Simulation summary

We ran r2SCAN meta-GGA on rhombohedral Fe3Ta2V (space group R-3m) and found that its atomic volume is 14 Å³ per atom.